Simulation summary

orthorhombic Zr₂TiN₄ (Cmc2₁)
functional: DFT-r2SCAN
density: 5.99 g/cm³
cohesive energy: 6.76 eV/atom
states at Fermi level: 0.019 per eV per atom

BaNi3Se4 (Pc)
functional: DFT-r2SCAN
density: 6.13 g/cm³
energy above competing phases: 44 meV/atom
cohesive energy: 4.08 eV/atom
states at Fermi level: 0.16 per eV per atom

ZnGaSe2 (Pm)
functional: r²SCAN+rVV10
density: 4.88 g/cm³
energy above competing phases: 115 meV/atom
cohesive energy: 3.17 eV/atom

hexagonal WN₂ (P6₃/mmc)
functional: DFT-r2SCAN
density: 12.33 g/cm³
cohesive energy: 6.21 eV/atom
expt.: WN2 (hexagonal): density 7700 kg/m³

cubic Th₃SbAs₃ (P2₁3)
functional: r²SCAN+rVV10
density: 9.42 g/cm³
energy above competing phases: 41 meV/atom
cohesive energy: 5.81 eV/atom

monoclinic Mg₄TaN₄ (P2₁/c)
functional: DFT-r2SCAN
density: 5.13 g/cm³
energy above competing phases: 64 meV/atom
cohesive energy: 4.85 eV/atom
states at Fermi level: 0.08 per eV per atom

AlPO4 (Cc)
functional: DFT-r2SCAN
density: 2.15 g/cm³
energy above competing phases: 203 meV/atom
cohesive energy: 5.71 eV/atom
expt.: AlPO4 (berlinite, P3121): density 2.618 g/cm³ (calculated from X-ray cell)

tetragonal MnFeCo₂ (P4/mmm)
functional: DFT-r2SCAN
density: 8.27 g/cm³
energy above competing phases: 15 meV/atom
cohesive energy: 4.54 eV/atom
states at Fermi level: 0.32 per eV per atom

K7BaFe8Se8S8 (P-4m2)
functional: r²SCAN+rVV10
density: 3.83 g/cm³
energy above competing phases: 77 meV/atom
cohesive energy: 3.91 eV/atom
states at Fermi level: 0.21 per eV per atom

monoclinic Pd₈Ag₉Ga₁₅ (C2/m), no spin
functional: DFT-r2SCAN
density: 9.02 g/cm³
cohesive energy: 3.48 eV/atom
states at Fermi level: 0.247 per eV per atom

monoclinic BaSn₂AsN (Pc)
functional: DFT-r2SCAN
density: 5.31 g/cm³
energy above competing phases: 141 meV/atom
cohesive energy: 3.67 eV/atom

Y3MoN5 (I4/mcm)
functional: DFT-r2SCAN
density: 5.93 g/cm³
energy above competing phases: 115 meV/atom
cohesive energy: 6.03 eV/atom

triclinic ordered Bi₂B₉Se₀.₅S₈.₅ (P1)
functional: r²SCAN+rVV10
density: 4.17 g/cm³
energy above competing phases: 32 meV/atom
cohesive energy: 4.88 eV/atom

monoclinic Ni₂Ga₂O₅ (C2)
functional: r²SCAN+U
density: 6.29 g/cm³
energy above competing phases: 29 meV/atom

cubic MnCoGa₈ (Pm3̄m)
functional: DFT-r2SCAN
density: 6.55 g/cm³
cohesive energy: 3.17 eV/atom
states at Fermi level: 0.434 per eV per atom

hexagonal Sc₂HfSi (P6₃/mmc)
functional: DFT-r2SCAN
density: 6.02 g/cm³
energy above competing phases: 324 meV/atom
cohesive energy: 5.01 eV/atom
states at Fermi level: 0.54 per eV per atom

SrBiCdFeO6 (Pc)
functional: r²SCAN+U
density: 7.32 g/cm³
energy above competing phases: 37 meV/atom

TiSO4 (P1)
functional: r²SCAN+U+rVV10
density: 2.64 g/cm³
energy above competing phases: 86 meV/atom

trigonal ZnPdGa₂Te₅ (P3m1)
functional: r²SCAN+rVV10
density: 6.11 g/cm³
energy above competing phases: 102 meV/atom
cohesive energy: 3.08 eV/atom
states at Fermi level: 0.22 per eV per atom

orthorhombic YRhOsS₅ (Pca2₁)
functional: r²SCAN+rVV10
density: 6.38 g/cm³
energy above competing phases: 176 meV/atom
cohesive energy: 5.25 eV/atom

orthorhombic CrB
functional: DFT-r2SCAN
density: 6.31 g/cm³
energy above competing phases: 7 meV/atom
cohesive energy: 5.26 eV/atom
states at Fermi level: 0.53 per eV per atom
expt.: density 6.2 g/cm³ (single crystal)

rhombohedral AgNbN₂ (R3̄m)
functional: DFT-r2SCAN
density: 7.06 g/cm³
energy above competing phases: 228 meV/atom
cohesive energy: 5.21 eV/atom

tetragonal YMn₂Cm₂O₄NBr₂ (P4̄m2)
functional: DFT-r2SCAN
density: 7.28 g/cm³
cohesive energy: 5.53 eV/atom

orthorhombic ZnScN (Pmma)
functional: DFT-r2SCAN
density: 5.60 g/cm³
energy above competing phases: 21 meV/atom
cohesive energy: 4.86 eV/atom
states at Fermi level: 0.08 per eV per atom